Task: estimate the SCAN result for diindium pentatelluride(I) in Cc, no. 9 (remark: doubtful: it includes the strain energy of another functional's geometry).
Answer: formation energy -0.27 eV per atom
In experiments on In2Te5 (phase not stated), the formation enthalpy is -45.8 kcal/mol (298 K).

Q: What does DFT-PBEsol give for In4Al4PAs7 in R3m?
A: The formation energy is -0.30 eV per atom.